Simulation summary

GGA-PBEsol predicts that IrCu3 [Cmmm] (on the lattice of NiCu3) has a density of states N(E) averaged over approximately EF ± 0.2 eV of 0.511 states/eV per atom and a mean magnitude of the group velocity on the Fermi surface of 5.334 10⁵ m/s.
GGA-PBE gives CuAu-ordered Ga2PAs [P-4m2] (+0.5% uniaxial strain along [001]) a volume of 22.6 Å^3/atom.
GGA-PBEsol predicts that GdLaPd₄ [F4̄3m] (biaxial ε∥ = -2%, (001) plane) has a largest local magnetic moment (spin contribution) of 6.765 μ_B, an elastic strain energy of 7.113 meV per atom and an average in-plane normal stress (+ tensile, − compressive) of -3.148 GPa.
SevenNet-0 (machine-learned potential) gives Mn₆AgZnN₂ [P4/mmm] (+3% strain along the [110] axis, no transverse cell relaxation) an elastic strain energy of 3.811 meV per atom and a σ (uniaxial, tension positive) of 3.462 GPa.
PET-OMat-S (machine-learned potential) predicts that HfTaNb₂N₄ [Pmm2] (biaxial ε∥ = -1%, (001) plane) has a volume of 10.9 Å^3/atom.
GGA-PBE gives Ca6Au14NiGe7 [Pm] a lattice parameter a of 9.499 angstrom, a b of 4.452 angstrom, a unit-cell edge length c of 13.46 angstrom and a β angle of the conventional unit cell of 91.20 degrees.
RPBE predicts that TaGe [F-43m] has a density of states N(E) averaged over approximately EF ± 0.2 eV of 0.845 states/eV per atom, a mean magnitude of the group velocity on the Fermi surface of 3.709 10⁵ m/s, an elastic stiffness coefficient c11 of 93.95 GPa, an elastic stiffness coefficient c12 of 79.26 GPa and an elastic stiffness coefficient c44 of -9.83 GPa.
GGA-PBEsol predicts that CoNiTi2O6 [R3] (+1.2% uniaxial strain along [0001]) (remark: not the ground state) has a largest local magnetic moment (spin contribution) of 2.384 μ_B, an elastic strain energy of 0.853 meV per atom and a σ (uniaxial, tension positive) of 2.381 GPa.